Simulation summary

Hf3O8Zr [P-1, triclinic], Cl_i by the study of a defect (r2SCAN, against HSE06's band edges) -> defect formation enthalpy at mid-gap E_F under the growth conditions most favourable to the defect 4.77 eV, interstitial E_f at E_F = E_g/2 (elemental chemical potential) 3.57 eV
In2AlN3 [Cmc21], N vacancy by the study of a defect (r2SCAN, against HSE06's band edges) -> defect formation enthalpy at mid-gap E_F under the growth conditions most favourable to the defect 1.05 eV
S3Sr2Zn [Pnma, orthorhombic], As_S by the study of a defect (r2SCAN, against HSE06's band edges) -> defect formation enthalpy at mid-gap E_F under the growth conditions most favourable to the defect 0.88 eV
AgGaSeTe [I2_12_12_1, orthorhombic], N_i by the study of a defect (r2SCAN+rVV10, against HSE06's band edges, with one trapped carrier's self-interaction removed) -> defect formation enthalpy at mid-gap E_F under the growth conditions most favourable to the defect 3.24 eV, interstitial E_f at E_F = E_g/2 (elemental chemical potential) 2.21 eV
Al2MgN4Si [Pmn2_1, orthorhombic], Mn_Mg by the study of a defect (r2SCAN, against HSE06's band edges) -> defect formation enthalpy at mid-gap E_F under the growth conditions most favourable to the defect 0.11 eV
Sb2Se2S [R-3m], N on Se's site by the study of a defect (r2SCAN+rVV10, against HSE06's band edges) -> defect formation enthalpy at mid-gap E_F under the growth conditions most favourable to the defect 2.40 eV
TiV2O7 [Pa-3], W on V's site by the study of a defect (r2SCAN, against HSE06's band edges, with one trapped carrier's self-interaction removed) -> defect formation enthalpy at mid-gap E_F under the growth conditions most favourable to the defect -0.57 eV
YSc3O6 [P21/m], Cd on Sc's site by the study of a defect (r2SCAN, against HSE06's band edges, with one trapped carrier's self-interaction removed) -> defect formation enthalpy at mid-gap E_F under the growth conditions most favourable to the defect 0.20 eV